Computed values

[r²SCAN] TiVGeN (space group P3̄m1, #164): imaginary part of the dielectric constant due to interband transitions at 0.5 eV = 91, imaginary part of the dielectric constant due to interband transitions at 0.75 eV = 62, imaginary part of the dielectric constant due to interband transitions at 1 eV = 36, imaginary part of the dielectric constant due to interband transitions at 1.25 eV = 31, imaginary part of the dielectric constant due to interband transitions at 1.5 eV = 26, imaginary part of the dielectric constant due to interband transitions at 2 eV = 21
[r²SCAN] SrMgPt2Ga4 (space group Amm2): partial DOS of Sr 4d states at EF per eV and Sr atom = 0.28, partial DOS of Pt 5d states at EF per eV and Pt atom = 0.17, partial DOS of Ga 4s states at EF per eV and Ga atom = 0.048, partial DOS of Ga 4p states at EF per eV and Ga atom = 0.34